DFT results

In experiments on unstrained NbBiO4 (phase not stated), the band gap is 2.6 eV.
Q: What does HSE06 give for NbBiO4 (No. 36) (under biaxial strain of +1.5% in the (001) plane, other dimensions fixed)?
A: The calculated band gap is 3.67 eV.

Task: estimate the PBEsol result for Y4ZrN5 (I4/m).
Answer: lowest q = 0 optical phonon frequency ν_opt (minus sign if imaginary) 114.2 1/cm

Q: What does r2SCAN0 give for Zn2Hg4CdBeTe8 (No. 8) (under an applied pressure of 4 GPa)?
A: The calculated smallest valence-to-conduction band gap at the same k-point is 1.812 eV.

Task: estimate the OFR2 result for GeSiC (I-4m2) (+1.5% biaxial strain in the (001) plane).
Answer: density of states within about 0.2 eV of the Fermi energy 0.086 states/eV per atom